| Compound | Space group | Functional | ρ [g cm⁻³] | Energy relative to competing phases [meV per atom] | Energy of cohesion [eV/atom] | Electronic density of states at the Fermi level N(EF) [per eV per atom] |
|---|---|---|---|---|---|---|
| Zr6B4AsN3 | P-6m2 | DFT (r2SCAN) | 6.78 | 126 | 6.80 | 0.26 |